Calculated properties

Compound; Symmetry; System; Functional; Unrelaxed formation energy [eV]; Change of net moment [μB]
tetragonal MnGa3; P42/mnm; neutral Mn vacancy, in the manganese-rich limit; DFT-r2SCAN; 1.86; 1.4
cubic Ni7Ge; Fm-3m; neutral Ni vacancy, Wyckoff 24d, x = 0, y = 0.25, z = 0.25, nickel-rich growth; DFT-r2SCAN; 1.39; -0.8